Task: estimate the HSE06 with charged-cell correction result for WSe$_{2}$:Nb ([Nb] = 10^20.7 cm⁻³, growth temperature 1100 °C, anion share 0.45).
Answer: E$_{A}$ − E$_{V}$ 0.139 eV

Q: What does r²SCAN give for RbCuSe [P63/mmc]?
A: The ρ is 4.84 g/cm³ and the energy of cohesion is 3.17 eV per atom.

Q: What does our DFT code (PBE-D3) give for chabazite-type SiO$_{2}$ with 5 bridging CF$_{2}$ groups?
A: The bulk modulus B is 31.3 GPa, the static relative permittivity is 3.25 and the ρ is 1.82 g/cm³.

Q: What does VASP (mBJ) give for a 1.05-µm-thick Al$_{2}$AsP layer doped at 1 × 10¹⁵ cm⁻³ (remark: an upper limit)?
A: The common logarithm of the tunnelling current at the onset of breakdown is -20 A/cm².

Task: estimate the PBEsol result for Cu$_{4}$Zn$_{2}$Sc$_{2}$S$_{7}$ [R3m].
Answer: net magnetic moment μ 0.0 Bohr magnetons per atom

Q: What does r²SCAN give for the (0 0 1) facet of SrPtP [P2$_{1}$/c]?
A: The electron work function is 3.3 eV.

Task: estimate the r²SCAN result for the H/Ge$_{2}$/methyl film compressed by 2.5% and carrying 2.2×10¹³ electrons/cm².
Answer: electric-field-induced band gap shift -11 meV, gate electrode voltage 3.39 V and SiO₂-equivalent thickness of the total gate capacitance 1.66 nm

Q: What does B3LYP-D3(BJ) saddle energies with OrbMol vibrations in Eyring rates give for HF + CF₃COOH (T = 260 °C, p = 3000 Pa) (remark: the pressure is the additive's, beside 1,000 Pa of HF)?
A: The fractional contribution of the additive to the nitride etch rate is 0.89 and the log₁₀(selectivity for nitride) is 3.63.